Calculated properties

monoclinic Li2O3Ti [C2/c], on the lattice of Li2ZrO3 / DFT (PBEsol) (remark: without LO-TO splitting) / highest phonon wavenumber at q = 0 (without LO–TO splitting): 591 cm-1